Computed values

TaON (Pmn21); DFT (r2SCAN); density: 11.24 g/cm³; energy above competing phases: 92 meV/atom
orthorhombic MnSO3·H2O (Ama2, #40); r²SCAN+U; density: 2.76 g/cm³
Cs3NiO3 (C2/m); DFT (r2SCAN); density: 5.21 g/cm³; energy above competing phases: 9 meV/atom; cohesive energy: 3.45 eV/atom
monoclinic SrMn2O4 (P21/m, #11); DFT (r2SCAN); density: 4.69 g/cm³; energy above competing phases: 17 meV/atom; cohesive energy: 5.24 eV/atom
Eu2PF2 (P-3m1); DFT (r2SCAN); density: 6.26 g/cm³; energy above competing phases: 22 meV/atom; cohesive energy: 4.88 eV/atom; states at Fermi level: 1.25 per eV per atom
monoclinic FeSeS (P21/c, #14); DFT (r2SCAN); density: 6.18 g/cm³; cohesive energy: 3.78 eV/atom
hexagonal Sr2GaSi3 (P6/mmm, #191); DFT (r2SCAN); density: 3.93 g/cm³; energy above competing phases: 29 meV/atom; cohesive energy: 3.86 eV/atom; states at Fermi level: 0.42 per eV per atom
MgAlSiN3 (Cc); DFT-PBE; density: 3.12 g/cm³; energy above competing phases: 1 meV/atom; cohesive energy: 5.44 eV/atom
Li3AuC4 (R32); DFT (r2SCAN); density: 4.11 g/cm³; energy above competing phases: 341 meV/atom; cohesive energy: 4.68 eV/atom
monoclinic La2ZrTiO6 (P21/c, #14); DFT (r2SCAN); density: 6.32 g/cm³; energy above competing phases: 71 meV/atom; cohesive energy: 7.04 eV/atom
hexagonal RbYTe2 (P63/mmc, #194); r²SCAN+rVV10; density: 4.85 g/cm³; energy above competing phases: -137 meV/atom; cohesive energy: 4.20 eV/atom
Sr2BN2(N3) (C2/m); DFT (r2SCAN); density: 2.94 g/cm³; cohesive energy: 5.01 eV/atom
orthorhombic YNiMn2O6 (Immm, #71); DFT (r2SCAN); density: 5.79 g/cm³; cohesive energy: 5.54 eV/atom; states at Fermi level: 0.15 per eV per atom
SbBrCl2 (P21/m); r²SCAN+rVV10; density: 3.69 g/cm³; energy above competing phases: 23 meV/atom; cohesive energy: 2.66 eV/atom
monoclinic Ba(OH)F·H2O (Cm, #8); r²SCAN+rVV10; density: 4.29 g/cm³; cohesive energy: 4.27 eV/atom
triclinic Li2Y2Co15 (P1, #1); DFT (r2SCAN); density: 7.37 g/cm³; energy above competing phases: 51 meV/atom; cohesive energy: 4.35 eV/atom; states at Fermi level: 0.55 per eV per atom
orthorhombic CoNbTe2 (Pmna, #53); r²SCAN+rVV10; density: 7.44 g/cm³; cohesive energy: 4.57 eV/atom; states at Fermi level: 0.52 per eV per atom
cubic NaTl2YF6 (Fm-3m, #225); DFT (r2SCAN); density: 6.17 g/cm³; energy above competing phases: 41 meV/atom; cohesive energy: 4.58 eV/atom
rhombohedral K3Au3SbAs (R3m, #160); r²SCAN+rVV10; density: 6.67 g/cm³; energy above competing phases: 5 meV/atom; cohesive energy: 3.03 eV/atom
orthorhombic HfVMo (Imma, #74); DFT-PBE; density: 10.49 g/cm³; cohesive energy: 6.18 eV/atom; states at Fermi level: 1.18 per eV per atom
hexagonal YGa2 (P6/mmm, #191); DFT (r2SCAN); density: 6.07 g/cm³; cohesive energy: 4.04 eV/atom; states at Fermi level: 0.36 per eV per atom
cubic CsRbF2 (Fd-3m, #227); DFT-PBE; density: 4.08 g/cm³; energy above competing phases: 6 meV/atom; cohesive energy: 3.59 eV/atom
hexagonal BaTiS3 (P63mc, #186); r²SCAN+rVV10; density: 4.07 g/cm³; energy above competing phases: 6 meV/atom; cohesive energy: 5.25 eV/atom
spiroffite (Mn2Te3O8); r²SCAN+U; density: 4.99 g/cm³; energy above competing phases: -18 meV/atom
cubic KCr2F6 (Fm-3m, #225); DFT (r2SCAN); density: 3.41 g/cm³; cohesive energy: 4.46 eV/atom; states at Fermi level: 0.248 per eV per atom
BaCu2PdO4 (P4/mmm); DFT (r2SCAN); density: 5.83 g/cm³; cohesive energy: 4.35 eV/atom; states at Fermi level: 0.265 per eV per atom
tetragonal KCuO (I4/mmm, #139); DFT-PBE; density: 3.20 g/cm³; energy above competing phases: -60 meV/atom; cohesive energy: 3.49 eV/atom; vs expt.: KCuO (KAgO type, I-4m2): density 3.32 g/cm³ (X-ray density)
monoclinic CaIrReO6 (P21, #4); r²SCAN+rVV10; density: 7.97 g/cm³; energy above competing phases: 92 meV/atom; cohesive energy: 5.74 eV/atom
stishovite (SiO2); DFT-PBE; density: 4.13 g/cm³; cohesive energy: 6.19 eV/atom; vs expt.: density 4.287 g/cm³ (stishovite, calculated from cell), cohesive energy 6.252 eV per atom (stishovite, 298 K, enthalpy of atomisation from thermochemical data)
orthorhombic RbP2N3S (Pma2, #28); r²SCAN+rVV10; density: 3.34 g/cm³; energy above competing phases: 187 meV/atom; cohesive energy: 4.24 eV/atom
spinel MnSc2S4; DFT (r2SCAN); density: 3.04 g/cm³; energy above competing phases: -14 meV/atom; cohesive energy: 5.20 eV/atom; vs expt.: density 3.03 g/cm³ (spinel)
tetragonal Tl2CdSnTe4 (I-42m, #121); DFT-PBEsol; density: 7.64 g/cm³; states at Fermi level: 0.02 per eV per atom